Compound & System & Functional & d$_{avg}$(Al–N) [Å] & d$_{avg}$(Al–C) [Å] & min. intermol. C-H dist. [Å] & Shortest nonbonded H...H distance between molecules [Å] & Shortest nonbonded C...C distance between molecules [Å] & min. intermol. Al-C dist. [Å] \\
\hline
solid Al(C12H22N3)(Me)2 (C12H22N3 has SMILES CN(C)Cc1ccc(CNC(C)(C)C)[n-]1) & molecular crystal, space group P21/c, Z = 4 in the primitive cell & rev-vdW-DF2 & 2.042 & 1.989 & 2.29 & 2.08 & 3.38 & 4.34 \\